Q: What does RPA@r2SCAN give for B11 TiAu (space group P4/nmm)?
A: The E_f is -0.45 eV/atom.

Task: estimate the DFT-r2SCAN result for BaCaCuAg (space group Amm2).
Answer: density of states N(E) averaged over approximately E_F ± 0.2 eV 0.621 states/eV per atom, mean Fermi velocity ⟨v_F⟩ 4.426 10⁵ m/s, direction-averaged Drude plasma frequency 3.795 eV and ρ_0λ averaged over transport directions 18.30 10⁻¹⁶ Ω m²

Task: estimate the MACE-MPA-0 (machine-learned potential) result for MgFeO4 (space group Pnc2).
Answer: B_0 98 GPa

Task: estimate the DFT-HSE06 result for ScY3Ga2N6 (space group P3m1).
Answer: calculated lowest direct bandgap 2.265 eV